First-principles data

- Sc5PdNi4 (P4/mmm, #123), (110) surface, 8.9 Å slab: DFT-PBEsol work function Φ 3.54 eV
- W3Cr2N5 (P-6m2, #187), neutral vacancy on the Cr sublattice (V_Cr), 40-atom host supercell: DFT-r2SCAN (remark: doubtful: the cells may be in different spin or electronic states, so their differences needn't come from the stated change) near-Fermi-level density of states (DOS, window half-width ≈ 0.4 eV) 0.426 states/eV per atom
- BaBiSbO4 (C2/m, #12): rev-vdW-DF2 formation energy from the elements -1.94 eV atom⁻¹
- AuSn2Sb (R-3m, #166): DFT-r2SCAN formation energy from the elements -0.03 eV atom⁻¹
- YGaGe (P3m1, #156), (11-20) surface, 10.3 Å slab: DFT-PBEsol (remark: doubtful: the cells may differ in a second way, such as a distortion that only some of them made, so their differences needn't come from the stated change) surface energy γ 0.96 J m-2
- Be3ZnS2Se2 (Cmm2, #35), As at the S position (As_S), substitution level 1/8: r2SCAN+rVV10 total spin magnetic moment of the cell 1 μB, highest spin moment of any atom 0.254 μB
- Au6Ag5Sn, (010)-oriented slab, ~9 Å slab cut parallel to the {11-20} planes of the hexagonal parent structure: DFT-PBEsol lattice constant a 5.024 Å, lattice constant b 9.628 Å, avg. NN distance rNN 2.781 Å, height difference Δz between the highest and lowest atoms 7.118 Å
- CrPdP (P-62m, #189), (10-10) surface, 5.5 Å slab: HISS net spin moment 1.15 μB per atom